Calculated properties

formula  space group  case  theory  result
Mo₄Al₃Ge₅  Pm  -  r2SCAN  formation energy -0.1 eV per atom
GeSi7C8  C2  -  r2SCAN  B0 223 GPa
carbon diselenide(001) slab  Cmce  -  r2SCAN+rVV10  surface energy 0.1 J/m²
ScHfIrPtSb₂  Pmm2  gap: HSE06, wavelength: 248, period: 100, width: 30, height: 150  Meep, on r2SCAN+rVV10 with the gap of HSE06  polarization extinction ratio (PER) of the wire grid at 248 nm 42.2 dB; wire-grid polarizer transmittance at 248 nm 40 %
SrPdO₃  Pnma  -  r2SCAN+rVV10  formation energy -1.7 eV per atom
RuAs4  C2/c  -  r2SCAN+rVV10  volume 19 Å3/atom
Mg₁₂HfV₄O₁₈  P2/m  -  r2SCAN+U  volume 10 Å3/atom
BaMgO2  P3121  -  HSE06  lattice thermal conductivity κa at room temperature (Boltzmann transport, HSE06 hybrid functional) 3.91 W m-1 K-1; κL along b at room temperature (BTE, HSE06) 3.91 W m-1 K-1; κL along c at room temperature (HSE06, phonon BTE) 4.03 W m-1 K-1; phonon MFP at 50% of cumulative κL at room temperature from the HSE06 Boltzmann transport equation 65.4 nm; direction-averaged LTC in the isotopically pure limit at room temperature (phonon BTE at the HSE06 level) 3.97 W m-1 K-1; four-phonon scattering rate normalized to the total rate for heat-carrying phonons at room temperature (BTE at the HSE06 level) 7.1 %